Calculated properties

AgIn5S8 (Pmma, No. 51), (001) surface
functional: r²SCAN
remark: may be polar
surface energy per unit area: 0.5 J/m2

barium magnesium niobate (Ba3MgNb2O9) (P-3m1, No. 164), (11-20) surface
functional: r²SCAN
surface energy per unit area: 1.2 J/m2

O24Pb8SiTi3Zr4 (I4mm, No. 107), (001) surface
functional: r²SCAN
remark: may be polar
surface energy per unit area: 1.0 J/m2

ThNi5Si3 (Cmcm), (041) surface, no spin
functional: r²SCAN
surface energy per unit area: 2.1 J/m2

BeHg3S4 (I-42m, No. 121), (001) surface
functional: r²SCAN
surface energy per unit area: 0.3 J/m2

spinel cadmium ferrite, (331) surface
functional: r2SCAN+U
surface energy per unit area: 1.4 J/m2

CsGaS3 (P2_1/c, No. 14), (110) surface
functional: r²SCAN
surface energy per unit area: 0.1 J/m2

Ba8IrO2 (C2/m), (021) surface
functional: r2SCAN+rVV10
surface energy per unit area: 0.4 J/m2

Mn3Sn (Pm-3m, No. 221), (100) surface
functional: r²SCAN
surface energy per unit area: 1.3 J/m2

Ba2ThO4 (Pbam), (111) surface
functional: r²SCAN
surface energy per unit area: 0.8 J/m2

C40 tantalum disilicide, (11-20) surface
functional: r²SCAN
surface energy per unit area: 2.3 J/m2

titanium diberyllide (TiBe2) (P6/mmm, No. 191), (10-11) surface
functional: r2SCAN+rVV10
surface energy per unit area: 2.4 J/m2